Computed values

## Li₂C₂ (lithium carbide) [Immm, #71]
r2SCAN meta-GGA results
density: 1.35 g/cm³
energy above competing phases: 11 meV/atom
cohesive energy: 4.67 eV/atom
measured: density 1.31 g/cm³ (orthorhombic, X-ray)

## Ga₄Pt [Im3̄m, #229]
r2SCAN meta-GGA results
density: 8.03 g/cm³
states at Fermi level: 0.431 per eV per atom

## Tl4SrV2O8 [I41/a]
r²SCAN+rVV10 results
density: 7.12 g/cm³
cohesive energy: 5.01 eV/atom

## As₄Ba₃In₂ [C2/c, #15]
r²SCAN+rVV10 results
density: 5.42 g/cm³
energy above competing phases: -23 meV/atom
cohesive energy: 3.77 eV/atom

## Au₃HRb₄ [Im3̄m, #229]
r²SCAN+rVV10 results
density: 6.15 g/cm³
energy above competing phases: 68 meV/atom
cohesive energy: 2.33 eV/atom

## Hg₇I₂Te₆ [Imm2, #44]
r2SCAN meta-GGA results
density: 7.28 g/cm³
energy above competing phases: 16 meV/atom
cohesive energy: 1.53 eV/atom

## BO₅SiSm [P3₁, #144]
r2SCAN meta-GGA results
density: 5.14 g/cm³
energy above competing phases: -10 meV/atom

## KSbTe₂ [C2/c, #15]
r²SCAN+rVV10 results
density: 4.44 g/cm³
energy above competing phases: 25 meV/atom
cohesive energy: 2.77 eV/atom

## AgCl₅Cs₂Pb [Ima2, #46]
r2SCAN meta-GGA results
density: 3.89 g/cm³
energy above competing phases: 23 meV/atom
cohesive energy: 3.13 eV/atom

## YZn₁₂ [I4/mmm, #139]
DFT (PBE) results
density: 7.09 g/cm³
energy above competing phases: -6 meV/atom
cohesive energy: 1.53 eV/atom
states at Fermi level: 0.20 per eV per atom

## Ba₄Bi₃NaO₁₂ [Im3̄m, #229]
r2SCAN meta-GGA results
density: 7.36 g/cm³
energy above competing phases: -35 meV/atom
cohesive energy: 4.50 eV/atom

## AlNaO₄Si [I4̄, #82]
DFT (PBEsol) results
density: 2.51 g/cm³
measured: AlNaO4Si (nepheline, P63): density 2.6 g/cm³ (specific gravity of mineral)

## AgNaSe [Pnma, #62]
r²SCAN+rVV10 results
density: 5.56 g/cm³
energy above competing phases: -28 meV/atom
cohesive energy: 3.07 eV/atom

## Li₂CN₂ (lithium cyanamide) [I4/mmm, #139]
r2SCAN meta-GGA results
density: 1.54 g/cm³
cohesive energy: 4.83 eV/atom
measured: density 1.51 g/cm³ (tetragonal)

## BiCs₂Hg₂Sb [Pmm2, #25]
r²SCAN+rVV10 results
density: 6.79 g/cm³
energy above competing phases: 5 meV/atom
cohesive energy: 1.84 eV/atom
states at Fermi level: 0.05 per eV per atom

## CaCuP [P6₃/mmc, #194]
r2SCAN meta-GGA results
density: 4.07 g/cm³
energy above competing phases: -133 meV/atom
cohesive energy: 4.12 eV/atom